Computed values

orthorhombic Ba2Cu3Ge5 (Ibam, #72) by r2SCAN -> ρ_calc 6.73 g/cm³, decomposition energy (negative if stable) 51 meV/atom, cohesive energy E_c 3.86 eV per atom, N(E_F) 0.31 per eV per atom
fluorite CdF2 (Fm-3m) by r2SCAN -> ρ_calc 6.39 g/cm³, decomposition energy (negative if stable) -860 meV/atom, cohesive energy E_c 3.44 eV per atom; vs experiment: density 6.382 g/cm³ (293 K), cohesive energy 229.8 kcal/mol